Calculations on InNbF6 (space group #225) with PET-MAD-S 1.6 (machine-learned potential) yield a second-order elastic constant C11 of 25.46 GPa, a second-order elastic constant C12 of 16.45 GPa and a second-order elastic constant C44 of -5.93 GPa.
Calculations on Mg5Ga (space group #155) with r²SCAN yield an e-ph resistivity at 300 K (I ∥ ab) of 12.77 micro-ohm cm, a c-axis electron-phonon resistivity at 300 K of 9.681 micro-ohm cm, an electron-phonon coupling strength λ of 0.416 and an electron mean free path at 300 K of 11.42 nm.
Calculations on SiSeH2 (space group #8) (keeping the SiSH2 lattice) with optB88-vdW yield a lowest optical phonon frequency at Γ (imaginary shown as negative) of 88.74 1/cm.
With SevenNet-l3i5 (machine-learned potential), we obtain for Ag2CuTaTe4 (space group #111) an average volume per atom of 32.5 Å³/atom.
With r²SCAN, we obtain for Ca4Pd4ZnAg (space group #12) a lowest optical phonon frequency at Γ (imaginary shown as negative) of 57.74 1/cm.
Calculations on CrFeCoPb (space group F-43m) with GGA-PBEsol yield a formation energy from the elements of 0.49 eV per atom.
With SG4, we obtain for NbP2 (niobium diphosphide) (space group #12) an average volume per atom of 15.5 Å³/atom.
With HSE06, we obtain for Li4SO3H4 (space group #6) an average volume per atom of 9.6 Å³/atom.